BEEF-vdW gives CoTe5 (P2/m) (pressure: 1 GPa) a minimum optical phonon frequency ω_min at the Γ point (imaginary modes negative) of -36.18 1/cm.
r²SCAN gives In3SbSe2 (Immm) (pressure: 0.5 GPa) a N(E) within ~0.2 eV of EF of 0.271 states/eV per atom.